Task: estimate the optB88-vdW//rev-vdW-DF2 result for CHCHCCHCH on Ir(100) (remark: the same calculation in rev-vdW-DF2 missed its lab check).
Answer: formation energy (against CH4(g) and H2(g)) 3.17 eV